DFT results

| Crystal | Case | Method | Remark | Result |
|---|---|---|---|---|
| anatase TiO2 with 1 Bi for Ti and 1 Ta for Ti in 8 formula units | lowest arrangement found, stress-free, space group P1 | r2SCAN+rVV10 | not checked against measurements | shortest lattice parameter 3.779 angstrom; middle value of the three lattice constants 3.835 angstrom; longest unit-cell edge 10.325 angstrom; V_cell/Z 37.40 Å^3; maximum displacement d_max from ideal sites 0.70 angstrom |
| α-cristobalite SiO2(101) with 4.9 single silanols per nm² | Hf atom (in CH4Cl2HfN; bonded to N and 2 Cl, and to 2 O of the surface) of the adsorbed product of the step O-HfCl3* + MeNH2 → O-HfCl2(NHMe)* + HCl (earlier: HfCl4 binds at O-H and loses Cl as HCl), coverage 0.61 per nm² | PBEsol ΔSCF on r2SCAN+rVV10 geometries | not checked against measurements; the product may have lower forms; less sure for a transition metal in a compound | Hf 4f7/2 chemical shift referenced to the hafnium atom bonded to 4 Cl in the free HfCl4 molecule -1.42 eV |